DFT results

- YLuTa2O8 (C2), neutral Lu-on-Ta antisite (site 1 of 2), 24-atom cell: LAK net spin magnetisation per cell 2 μ_B, maximum spin magnetic moment on a single atom 0.527 μ_B
- monoclinic ordered Sn1.5Ge0.5SiN4 (C2, #5), In on the Si site (InSi), 1 in 4: r2SCAN+D3(BJ) (remark: doubtful: the moment doesn't fit the electron count, so bands are partly filled on this k-mesh) net spin magnetisation per cell 0.546 μ_B, maximum spin magnetic moment on a single atom 0.152 μ_B
- trigonal ordered Hg0.5Zn0.5Se (P3m1, #156), Bi on the Se site (BiSe) (next to 3 Hg and 1 Zn), 1 in 16: r²SCAN (remark: doubtful: the moment doesn't fit the electron count, so bands are partly filled on this k-mesh) net spin magnetisation per cell 0.667 μ_B, maximum spin magnetic moment on a single atom 0.163 μ_B
- orthorhombic Zr3SiO8 (Cmmm, #65), Sb on the Zr site (SbZr) (site 2 of 2), 1 in 6: optB88-vdW (remark: doubtful) net spin magnetisation per cell 0.333 μ_B, maximum spin magnetic moment on a single atom 0.080 μ_B
- tetragonal ordered PbZr0.5Ti0.5O3 (P4mm, #99), Bi on the Pb site (BiPb), 1 in 6: r²SCAN (remark: doubtful: the moment doesn't fit the electron count, so bands are partly filled on this k-mesh) net spin magnetisation per cell 0.795 μ_B, maximum spin magnetic moment on a single atom 0.209 μ_B
- monoclinic GeSi2N4 (Pm, #6), neutral Ge vacancy defect (VGe) (site 1 of 2), 28-atom cell: PBE net spin magnetisation per cell 4 μ_B, maximum spin magnetic moment on a single atom 0.696 μ_B
- rhombohedral LaBiO3 (R3c, #161), Sn on the Bi site (SnBi), 1 in 6: PBE net spin magnetisation per cell 1 μ_B, maximum spin magnetic moment on a single atom 0.315 μ_B
- orthorhombic Li2Si2O5 (Ccc2, #37), Cd on the Li site (CdLi), 12.5% Cd: PBEsol+D3 (remark: doubtful: a missing or small moment may come from starting with too little spin, or none) net spin magnetisation per cell 0.000 μ_B, maximum spin magnetic moment on a single atom 0.000 μ_B
- AlN (F-43m), O substituting for N, 1 in 27: AM05 (remark: doubtful) net spin magnetisation per cell 0.318 μ_B, maximum spin magnetic moment on a single atom 0.002 μ_B
- monoclinic ordered Hf0.25Zr0.25Ti0.5O2 (Cm, #8), neutral Ti vacancy defect (VTi) (site 1 of 2), 36-atom cell: r2SCAN+D3(BJ) net spin magnetisation per cell 4 μ_B, maximum spin magnetic moment on a single atom 1.200 μ_B
- tetragonal TiNbO4 (I-4m2, #119), Hf on the Ti site (HfTi), 1 in 5: r²SCAN net spin magnetisation per cell 3.336 μ_B, maximum spin magnetic moment on a single atom 0.486 μ_B
- trigonal ordered In0.5Al0.5N (P3m1, #156), neutral Al vacancy defect (VAl), 36-atom cell: PBEsol (remark: doubtful: the moment doesn't fit the electron count, so bands are partly filled on this k-mesh) net spin magnetisation per cell 2.871 μ_B, maximum spin magnetic moment on a single atom 0.424 μ_B
- monoclinic LaYTa2O8 (C2, #5), Zr on the Y site (ZrY), 1 in 4: r²SCAN net spin magnetisation per cell 1 μ_B, maximum spin magnetic moment on a single atom 0.344 μ_B
- rhombohedral ZnNi3O4 (R-3m, #166), Ga on the Ni site (GaNi), 1 in 12: PBE (remark: doubtful: the moment doesn't fit the electron count, so bands are partly filled on this k-mesh) net spin magnetisation per cell 1.474 μ_B, maximum spin magnetic moment on a single atom 1.318 μ_B
- orthorhombic FeOF (Pmn21, #31), neutral Fe vacancy defect (VFe), 24-atom cell: revPBE net spin magnetisation per cell 2 μ_B, maximum spin magnetic moment on a single atom 3.508 μ_B
- P-AuBr, Pt on the Au site (PtAu), 6.25% Pt: LDA (remark: doubtful) net spin magnetisation per cell 0.219 μ_B, maximum spin magnetic moment on a single atom 0.084 μ_B
- zincblende GaP (F-43m, #216), neutral P self-interstitial (P_i), 32-atom cell: LDA (remark: doubtful) net spin magnetisation per cell 0.000 μ_B, maximum spin magnetic moment on a single atom 0.000 μ_B
- tetragonal HfGe5N8 (I-4, #82), neutral N vacancy defect (VN) (next to 3 Ge), 28-atom cell: r²SCAN net spin magnetisation per cell 1 μ_B, maximum spin magnetic moment on a single atom 0.198 μ_B
- orthorhombic LiCl (Immm, #71), neutral Cl vacancy defect (VCl), under -2% of biaxial strain in the (110) plane, 32-atom cell: PBEsol net spin magnetisation per cell 1.003 μ_B, maximum spin magnetic moment on a single atom 0.010 μ_B
- rhombohedral ordered AlP0.75As0.25 (R3m, #160), neutral Al self-interstitial (Al_i), 48-atom cell: PBEsol net spin magnetisation per cell 0.996 μ_B, maximum spin magnetic moment on a single atom 0.057 μ_B
- cubic BaTiO3, neutral Ba vacancy defect (VBa), 40-atom cell: optB88-vdW net spin magnetisation per cell 0.009 μ_B, maximum spin magnetic moment on a single atom 0.000 μ_B
- tausonite (SrTiO3), Nb on the Ti site (NbTi), 1 in 8: WC (remark: doubtful) net spin magnetisation per cell 0.003 μ_B, maximum spin magnetic moment on a single atom 0.001 μ_B
- trigonal ordered Ga0.5Al0.5P (P3m1, #156), neutral Al on the P site (AlP) (site 4 of 6), 36-atom cell: PBEsol (remark: doubtful) net spin magnetisation per cell 0.122 μ_B, maximum spin magnetic moment on a single atom 0.012 μ_B
- tetragonal SrAu2O4 (I41/a, #88), Rb on the Sr site (RbSr), 1 in 4: r²SCAN net spin magnetisation per cell 0.998 μ_B, maximum spin magnetic moment on a single atom 0.072 μ_B
- CdZn5O6 (P3m1), Ag substituting for Zn (site 2 of 5), 1 in 20: optB88-vdW (remark: doubtful) net spin magnetisation per cell 0.378 μ_B, maximum spin magnetic moment on a single atom 0.142 μ_B
- dolomite (CaMgC2O6), neutral Mg vacancy defect (VMg), 40-atom cell: PBEsol net spin magnetisation per cell 2 μ_B, maximum spin magnetic moment on a single atom 0.138 μ_B
- geikielite (MgTiO3) (R-3), P substituting for O, 16.7% P: SCAN net spin magnetisation per cell 1 μ_B, maximum spin magnetic moment on a single atom 0.372 μ_B
- orthorhombic Ta2O5 (Pbam, #55), W on the Ta site (WTa), 1 in 8: r²SCAN (remark: doubtful) net spin magnetisation per cell 0.999 μ_B, maximum spin magnetic moment on a single atom 0.497 μ_B
- Na5ReO6 (C2/m), Mg substituting for Na (site 1 of 3), 6.67% Mg: LDA (remark: doubtful: a missing or small moment may come from starting with too little spin, or none) net spin magnetisation per cell 0.000 μ_B, maximum spin magnetic moment on a single atom 0.000 μ_B
- hexagonal ordered W0.5Mo0.5S2 (P-6m2, #187), Sb on the Mo site (SbMo), 1 in 4: r²SCAN (remark: doubtful) net spin magnetisation per cell 0.172 μ_B, maximum spin magnetic moment on a single atom 0.043 μ_B
- monoclinic Bi2Ti4O11 (C2/m, #12), Sn on the Bi site (SnBi), 1 in 4: PBE net spin magnetisation per cell 1 μ_B
- VF4, O on the F site (O_F) (1-fold site) in a sheet, 12.5% O: r²SCAN net spin magnetisation per cell 1 μ_B, maximum spin magnetic moment on a single atom 0.929 μ_B